First-principles data

Formula	Symmetry	Functional	Result
C10H7NS	P-1, no. 2	r2SCAN+rVV10	number of 2p electrons per carbon atom in filled states 2.8; barycentre of the filled part of the C 2p band referenced to the valence band edge E_v -4.74 eV; number of 1s electrons per hydrogen atom in filled states 0.7; barycentre of the filled part of the H 1s band referenced to the valence band edge E_v -5.31 eV; number of 2p electrons per nitrogen atom in filled states 3.5; barycentre of the filled part of the N 2p band referenced to the valence band edge E_v -3.35 eV
Y4Fe2Ga5	P2/m, no. 10	r²SCAN	number of 4d electrons per yttrium atom in filled states 2.0; mean energy of the filled yttrium 4d states measured from the Fermi level -1.94 eV; number of 3d electrons per iron atom in filled states 6.7; mean energy of the filled iron 3d states measured from the Fermi level -2.47 eV; number of 4s electrons per gallium atom in filled states 1.1; mean energy of the filled gallium 4s states measured from the Fermi level -6.43 eV
AgSn2SeS3	R-3m	r2SCAN+rVV10	number of 4d electrons per silver atom in filled states 9.8; mean energy of the filled silver 4d states measured from the Fermi level -4.35 eV; number of 5s electrons per tin atom in filled states 1.4; mean energy of the filled tin 5s states measured from the Fermi level -7.97 eV; number of 5p electrons per tin atom in filled states 1.9; number of 4p electrons per selenium atom in filled states 4.5
ordered Hf1.5Ti1.5In	Pmmm, no. 47	r²SCAN	number of 5p electrons per indium atom in filled states 2.6; mean energy of the filled indium 5p states measured from the Fermi level -2.68 eV
BaReO4Cl	Pmn2_1, no. 31	r²SCAN	number of 3p electrons per chlorine atom in filled states 5.8; barycentre of the filled part of the Cl 3p band referenced to the valence band edge E_v -0.65 eV
Ba6MgAu3	P2_1/m, no. 11	r²SCAN	number of 5p electrons per barium atom in filled states 6.0; mean energy of the filled barium 5p states measured from the Fermi level -14.59 eV; number of 5d electrons per gold atom in filled states 9.8; mean energy of the filled gold 5d states measured from the Fermi level -4.75 eV
Sr3Ir4Ga2	C2/m	r²SCAN	number of 5d electrons per iridium atom in filled states 8.2; mean energy of the filled iridium 5d states measured from the Fermi level -2.78 eV; number of 4s electrons per gallium atom in filled states 1.4; mean energy of the filled gallium 4s states measured from the Fermi level -7.11 eV; number of 4p electrons per gallium atom in filled states 2.5; mean energy of the filled gallium 4p states measured from the Fermi level -3.28 eV
La4NiZn3	P4/mmm, no. 123	r²SCAN	number of 3d electrons per zinc atom in filled states 9.9; mean energy of the filled zinc 3d states measured from the Fermi level -7.18 eV
Ga2(HPO3)3	P63/m	r²SCAN	number of 3p electrons per phosphorus atom in filled states 1.5; barycentre of the filled part of the P 3p band referenced to the valence band edge E_v -4.90 eV; number of 2p electrons per oxygen atom in filled states 5.0; barycentre of the filled part of the O 2p band referenced to the valence band edge E_v -2.39 eV
WNi5Zn4	P4/mmm, no. 123	r²SCAN	number of 5d electrons per tungsten atom in filled states 5.1; mean energy of the filled tungsten 5d states measured from the Fermi level -3.20 eV; number of 3d electrons per nickel atom in filled states 9.0; mean energy of the filled nickel 3d states measured from the Fermi level -1.90 eV; number of 3d electrons per zinc atom in filled states 10; mean energy of the filled zinc 3d states measured from the Fermi level -7.44 eV
LaY5Au4	P4/mmm, no. 123	r²SCAN	number of 5d electrons per gold atom in filled states 9.6; mean energy of the filled gold 5d states measured from the Fermi level -5.05 eV
Pd7InSi2	I4/mmm, no. 139	r²SCAN	number of 4d electrons per palladium atom in filled states 9.3; mean energy of the filled palladium 4d states measured from the Fermi level -3.43 eV; number of 5s electrons per indium atom in filled states 1.2; mean energy of the filled indium 5s states measured from the Fermi level -6.12 eV; number of 5p electrons per indium atom in filled states 2.0; mean energy of the filled indium 5p states measured from the Fermi level -3.68 eV